Simulation summary

WAlInO6 (P-31c, no. 163) (biaxial ε_∥ = -1.2%, (11-20) plane) was studied in GGA-PBEsol, where its calculated smallest direct gap equals 2.818 eV. Within HSE06@PBE, barium carbide (C2/m, no. 12) is found to have a calculated smallest direct gap of 3.708 eV.